First-principles data

- one substitutional iridium atom on the titanium sublattice 0.6 Å beneath the Si/Ti-terminated (131) facet of TiSi2 in the C54 structure, axes a < b < c: rev-vdW-DF2 (remark: this method missed its lab check on pure metals) substitution energy of Ir for Ti relative to bulk Ir and bulk Ti -0.20 eV, E_segr from a like site at 4.6 Å depth to this site (negative if exothermic) -0.73 eV
- stepped Ru(10-15) slab with one Pd-for-Ru substitution in its topmost atomic plane: BEEF-vdW on rescaled rev-vdW-DF2 geometries (remark: the same calculation in rev-vdW-DF2 missed its lab check on pure metals) substitution energy of Pd for Ru relative to bulk Pd and bulk Ru -0.62 eV, E_segr from a like site at 3.9 Å depth to this site (negative if exothermic) -1.18 eV
- substitutional Zr on the Ta site 3.3 Å below the N-terminated ε-TaN(10-11) surface: BEEF-vdW on rescaled rev-vdW-DF2 geometries (remark: the same calculation in rev-vdW-DF2 missed its lab check on pure metals) substitution energy of Zr for Ta relative to bulk Zr and bulk Ta -0.58 eV
- substitutional Ag on one Al site 2.9 Å below the Al-terminated NiAl(100) surface: r2SCAN+rVV10 on rescaled rev-vdW-DF2 geometries (remark: the same calculation in rev-vdW-DF2 missed its lab check on pure metals; the clean slab may be magnetic) substitution energy of Ag for Al relative to bulk Ag and bulk Al 1.56 eV
- Sn in place of one Si atom 5.1 Å below the Si/Ti-terminated Ti5Si3(0001) surface: r2SCAN+rVV10 on rescaled rev-vdW-DF2 geometries (remark: the same calculation in rev-vdW-DF2 missed its lab check on pure metals; the slab may have a lower magnetic state) formation energy of substitutional Sn on the Si site (relative to bulk solid α-Sn and Si) 1.49 eV
- W on Mo's site in amorphous Mo2C, mean over sites: r2SCAN (remark: not checked against measurements; a learned potential made the glass) energy of substitution with W and Mo chemical potentials taken from the bulk elements 0.19 eV
- S in place of one Mo atom 4.6 Å below the Si-terminated hexagonal MoSi2(10-11) surface, S relaxes off the site: r2SCAN+rVV10 on rescaled rev-vdW-DF2 geometries (remark: the same calculation in rev-vdW-DF2 missed its lab check on pure metals) substitutional formation energy E_f (μ_S from gaseous H2S minus H2, μ_Mo from bulk solid Mo) 4.35 eV
- Pd_Ta defect 4.0 Å beneath the Al-terminated (110) surface of Al3Ta: BEEF-vdW on rescaled rev-vdW-DF2 geometries (remark: the same calculation in rev-vdW-DF2 missed its lab check on pure metals) substitution energy of Pd for Ta relative to bulk Pd and bulk Ta 0.07 eV
- Ag in place of one Ru atom 2.1 Å below the Al/Ru-terminated RuAl(110) surface: rev-vdW-DF2 (remark: this method missed its lab check on pure metals) substitution energy of Ag for Ru relative to bulk Ag and bulk Ru 0.48 eV, E_segr from a like site at 4.2 Å depth to this site (negative if exothermic) -0.14 eV
- substitutional Ni at a site 1.4 Å below the Mo(100) surface: BEEF-vdW on rescaled rev-vdW-DF2 geometries (remark: the same calculation in rev-vdW-DF2 missed its lab check on pure metals) energy of substituting an atom from ferromagnetic solid nickel for molybdenum, with the removed atom going to solid molybdenum 0.60 eV
- Nb in place of one Al atom 4.3 Å below the Al/Rh-terminated RhAl(110) surface: rev-vdW-DF2 (remark: this method missed its lab check on pure metals) substitution energy of Nb for Al relative to bulk Nb and bulk Al 1.79 eV
- Cu-for-N substitution at one site 2.1 Å below the TiN(100) surface: BEEF-vdW on rescaled rev-vdW-DF2 geometries (remark: the same calculation in rev-vdW-DF2 missed its lab check on pure metals) ΔE_sub for Cu replacing N, bulk Cu and gas-phase NH3 − 3/2 H2 references 5.35 eV
- S in place of one Co atom 0.2 Å below the Al/Co-terminated CoAl(110) surface, S relaxes off the site: r2SCAN+rVV10 on rescaled rev-vdW-DF2 geometries (remark: the same calculation in rev-vdW-DF2 missed its lab check on pure metals; the slab may have a lower magnetic state) substitutional incorporation energy of S from H2S gas, with H2 released and the displaced Co placed in ferromagnetic solid Co -1.50 eV, E_segr from a like site at 4.1 Å depth to this site (negative if exothermic) -4.64 eV
- S in place of one Si atom 5.0 Å below the Si/Ti-terminated TiSi(210) surface, axes b < c < a: BEEF-vdW on rescaled rev-vdW-DF2 geometries (remark: the same calculation in rev-vdW-DF2 missed its lab check on pure metals) substitutional formation energy E_f (μ_S from gaseous H2S minus H2, μ_Si from bulk solid Si) 0.39 eV
- K substituted at the Ta position in non-crystalline Ta40W35Si25, mean over sites: PBEsol on r2SCAN geometries (remark: not checked against measurements; a learned potential made the glass; only 2 sites gave a value) energy of substitution with K and Ta chemical potentials taken from the bulk elements 5.63 eV
- rhodium replacing one host atom in the outermost plane of the titanium (0001) surface: r2SCAN+rVV10 on rescaled rev-vdW-DF2 geometries (remark: the same calculation in rev-vdW-DF2 missed its lab check on pure metals; magnetic, but relaxed without spin) substitution energy of Rh for Ti relative to bulk Rh and bulk Ti -1.63 eV, E_segr from a like site at 4.5 Å depth to this site (negative if exothermic) -0.59 eV
- B on Ru's site in amorphous Ru50Ti50, mean over sites: r2SCAN (remark: not checked against measurements; a learned potential made the glass; the glass settled further at some sites) energy of substitution with B and Ru chemical potentials taken from the bulk elements 0.56 eV